Pd₂SrZr [P4/mmm], -1.5% (001) biaxial strain, out-of-plane dimension fixed by rMS-RPBEl => average DOS within approximately ±0.2 eV of the Fermi level 0.641 states/eV per atom, energy relative to the unstrained structure 5.938 meV/atom, average in-plane stress (tensile positive) -2.754 GPa